Simulation summary

## Co3LiNa2O6 (space group C2/m), under biaxial strain of +3% in the (001) plane, other dimensions fixed
GGA-PBE results
elastic strain energy: 15.55 meV/atom
mean in-plane normal stress in the tension-positive convention: 8.746 GPa

## PbSi5N8 (space group R-3m), under biaxial strain of -1.5% in the (0001) plane
GGA-PBE results
remark: doubtful
elastic strain energy: 9.042 meV/atom

## AgPdRb2F6 (space group I4/mmm), under uniaxial strain of -2% in the [001] direction
PET-MAD-S 1.6 (machine-learned potential) results
elastic strain energy: 1.881 meV/atom
uniaxial stress (+ tensile, − compressive): -1.947 GPa

## Pb6O (space group P-31c), under biaxial strain of -2% in the (0001) plane
MACE-MPA-0 (machine-learned potential) results
elastic strain energy: 3.458 meV/atom
mean in-plane normal stress in the tension-positive convention: -1.029 GPa